compound	space group	theory	result
Mg2ZnHgSi4As8	Pm	GGA-PBEsol	mean nearest-neighbour (NN) distance of mercury for a coordination number of 4 2.642 Å; mean nearest-neighbour (NN) distance of zinc for a coordination number of 4 2.492 Å
Zn₃HgS₂Se₂	C2, monoclinic	GGA-PBEsol	mean nearest-neighbour (NN) distance of mercury for a coordination number of 4 2.585 Å; mean nearest-neighbour (NN) distance of zinc for a coordination number of 4 2.389 Å
Cd₂ZnHg₃S₃Se₃	Cm, monoclinic	r2SCAN meta-GGA	mean nearest-neighbour (NN) distance of mercury for a coordination number of 4 2.616 Å; mean nearest-neighbour (NN) distance of zinc for a coordination number of 4 2.445 Å
Cd₂Zn₃Hg₃S₂Te₆	C2, monoclinic	r2SCAN meta-GGA	mean nearest-neighbour (NN) distance of mercury for a coordination number of 4 2.795 Å; mean nearest-neighbour (NN) distance of zinc for a coordination number of 4 2.600 Å
Mg₄CdHgZn₂Se₈	Pm, monoclinic	HSE06 hybrid DFT	mean nearest-neighbour (NN) distance of mercury for a coordination number of 4 2.646 Å; mean nearest-neighbour (NN) distance of cadmium for a coordination number of 4 2.631 Å
CdHg3Ge2Te8	C2	HSE06 hybrid DFT	mean nearest-neighbour (NN) distance of mercury for a coordination number of 4 2.844 Å; mean nearest-neighbour (NN) distance of cadmium for a coordination number of 4 2.846 Å
Mg2CdHgZn2Te6	C2	GGA-PBEsol	mean nearest-neighbour (NN) distance of mercury for a coordination number of 4 2.809 Å; mean nearest-neighbour (NN) distance of cadmium for a coordination number of 4 2.797 Å
Cd3HgZn6S10	Pm	GGA-PBEsol	mean nearest-neighbour (NN) distance of mercury for a coordination number of 4 2.508 Å; mean nearest-neighbour (NN) distance of cadmium for a coordination number of 4 2.487 Å
Cu₂CdHg₃Ga₂Se₈	C2, monoclinic	r2SCAN meta-GGA	mean nearest-neighbour (NN) distance of mercury for a coordination number of 4 2.672 Å; mean nearest-neighbour (NN) distance of cadmium for a coordination number of 4 2.650 Å